Simulation summary

Q: What does rev-vdW-DF2 give for SiH₂I₂/NiSi(111) (Ni/Si termination, Cp precoverage 1.9 nm⁻²) (in-plane cell area 1.54 nm²) (remark: an adsorbed state may be short-lived)?
A: The internal I-Si bond length of the adsorbate is 2.48 angstrom and the internal Si-H bond length of the adsorbate is 1.49 angstrom.